When 4H-SiC is calculated with DFT-PBEsol, the energy relative to the R3m structure is -1.10 meV/atom.